Computed values

formula & system & functional & remark & lowest-energy charge state over the entire In0.5Ga0.5As bandgap [e] \\
\hline
H interstitial near the Al2O3/In0.5Ga0.5As(110) interface & 0.3 Å into the amorphous Al2O3 from interface 2, the lower (110) face of In0.5Ga0.5As against Al2O3, bonded to 1 As at charge +1, bonded to 1 Al + 1 Ga at charge -1 & HSE06 & one site in one model; shallow levels aren't counted & 1 \\
V_As near the interface of coherently strained In0.5Al0.5As on In0.5Ga0.5As(001) & depth in In0.5Ga0.5As = 3.7 Å relative to interface 1, first-shell neighbours 2×Ga, 2×In & HISS & one site in one model; shallow levels aren't counted & 1 \\
interstitial H in the near-interface region of a pseudomorphic In0.5Ga0.5As/InP(001) heterostructure & 3.4 Å into InP from interface 1, bonded to 1 P in charge state +1 and to 1 In in charge state -1 & HISS & one site in one model; shallow levels aren't counted; its depth differs with its charge & 1 \\